DFT results

crystal & space group & system & theory & remark & result \\
\hline
Cu$_2$Mg$_{11}$S$_{12}$ & P-3m1, No. 164 & partner: Ag(001) & DFT-r2SCAN & - & W$_{adh}$ with Ag(001) (DFT, r²SCAN) 1.19 J m-2; ratio of work of adhesion to work of cohesion for the interface with Ag(001) (DFT-r2SCAN) 0.60; specific interfacial energy in contact with silver (001) using the r2SCAN functional 0.51 J m-2 \\
W$_3$O$_7$ & P3, No. 143 & - & DFT-r2SCAN & - & maximum on-site magnetic moment 0.13 μ_B; magnetization 0.06 T; Fermi-level spin polarization magnitude 70 % \\
monoclinic Cu$_2$GeS$_3$ (010) on top of monoclinic Cu$_2$SiS$_3$ (010) & - & - & r²SCAN+rVV10 & - & W$_{sep}$ 1.28 J m-2; minimum interfacial distance 2.21 Å; interfacial dipole -0.0719 eV \\
cubic LuPd (111) on top of hexagonal AlN (11-20), fit 2 & - & - & r²SCAN+rVV10 & - & minimum interfacial distance 2.11 Å; interfacial dipole -0.0991 eV \\
D88 Ti$_5$Si$_3$ (10-10) on a ferroelectric orthorhombic HfO$_2$ (110) substrate & - & - & r²SCAN+rVV10 with HSE06 band edges & this method failed a lab check: a barrier's change between two metals on one substrate & n-type Schottky barrier height 1.15 eV; p-type Schottky barrier height 4.89 eV \\
P-3m1 MgBr2(0001) on Fm-3m Na2Te(111) & - & - & r²SCAN+rVV10 & - & W$_{sep}$ 0.159 J m-2; minimum interfacial distance 3.15 Å; interfacial dipole -0.0961 eV \\
Fm-3m K2O(110) on R-3m KPrO2(10-14) & - & - & r²SCAN+rVV10 with HSE06 band edges & 4f levels left out & valence-band edge of the film above that of the substrate 0.658 eV; conduction-band edge of the film above that of the substrate -1.15 eV \\
Ti-terminated tetragonal perovskite-type PbTiO$_3$ (100) with a Co (0001) overlayer & - & - & r²SCAN+rVV10 & - & equilibrium interface separation d$_{eq}$ 1.88 Å \\
hexagonal Ti (10-11) on a cubic AlAs (110) substrate & - & - & r²SCAN+rVV10 with HSE06 band edges & this method failed a lab check: a barrier's change between two metals on one substrate & n-type Schottky barrier height 0.669 eV; p-type Schottky barrier height 1.31 eV \\
BaZnO$_2$ & P3$_1$21, No. 152 & - & DFT-r2SCAN & - & magnetic moment 0.00 μ_B/atom \\
NaLaO2 & I41/amd & - & DFT-r2SCAN & - & density 4.90 g/cm^3; E$_{hull}$ (compound itself excluded from the hull) -68 meV per atom; cohesive energy of the solid 5.56 eV/atom \\
N-terminated TaN (11−21) (ε-TaN type) with a Ru (0001) overlayer & - & - & r²SCAN+rVV10 & - & W$_{sep}$ 3.43 J m-2; adhesion work (no more than twice the surface energy of the metal) 3.43 J m-2; θ$_c$ 86.8 degrees; equilibrium interface separation d$_{eq}$ 1.29 Å \\